Q: What does r²SCAN give for interstitial O at the asymmetric 22° grain boundary (10 -9 -1 7)/(5 -11 6 7) in hcp Ru (site ranked 55 of 136 from the most stable by a learned potential, 0.84 solute atoms per nm²) (remark: not checked against measurements)?
A: The segregation energy from its most stable site in bulk Ru (negative if bound) is -1.50 eV.